{"compound": "Ta₄CuAu₂", "space_group": "Cmmm", "method": "HSE06", "ΔE_f [eV atom⁻¹]": 0.1}
{"compound": "LuYBi₂", "space_group": "C2/m", "method": "HSE06", "mean atomic volume [A^3/atom]": 31}
{"compound": "Nb₆VAl", "space_group": "Cmmm", "method": "PET-MAD-S 1.6 (machine-learned potential)", "mean atomic volume [A^3/atom]": 17}
{"compound": "LiAgLuBiTe₄", "space_group": "P2/m", "method": "HSE06", "calculated VBM–CBM gap [eV]": 0.2}
{"compound": "In7As2Sb5", "space_group": "R3m", "system": "+0.75% uniaxial strain along [11-20]", "method": "r2SCAN", "mean atomic volume [A^3/atom]": 33}
{"compound": "Sc2TiB6", "space_group": "P6/mmm", "method": "PBEsol", "remark": "without LO-TO splitting", "highest-frequency Γ mode without LO–TO splitting [cm-1]": 865}
{"compound": "Ta₂WNb₂C₅", "space_group": "P3m1", "method": "HSE06", "calculated VBM–CBM gap [eV]": 0.0}
{"compound": "LiScPb₂O₆", "space_group": "R3", "method": "PBEsol", "remark": "doubtful", "static dielectric constant κ": 19}
{"compound": "Ag₃Al", "space_group": "Pm3̄m", "system": "cell parameters taken from Ag₃In", "method": "r2SCAN", "density of states N(E) averaged over approximately E_F ± 0.2 eV [states/eV per atom]": 0.306, "⟨v_F⟩ [10⁵ m/s]": 11.88, "intraband plasma frequency ω_p (isotropic average) [eV]": 8.235, "orientationally averaged ρλ figure of merit [10⁻¹⁶ Ω m²]": 9.239}
{"compound": "AgAuAlGaSe₄", "space_group": "I4̄", "method": "r2SCAN", "mean atomic volume [A^3/atom]": 25}
{"compound": "spinel Mg₂SiO₄", "system": "+3% biaxial strain in (110), no Poisson relaxation", "method": "PBEsol", "wavenumber of the lowest-lying optical phonon at the Brillouin zone centre (negative if imaginary) [cm-1]": 168.6, "mean high-frequency relative permittivity": 3.160, "mean long-wavelength refractive index": 1.778, "expt.": "unstrained Mg2SiO4 (forsterite, Pnma): refractive index 1.66 (at 589 nm)"}
{"compound": "CdSnAsBi", "space_group": "I2₁2₁2₁", "method": "PET-MAD-S 1.6 (machine-learned potential)", "ΔE_f [eV atom⁻¹]": 0.0}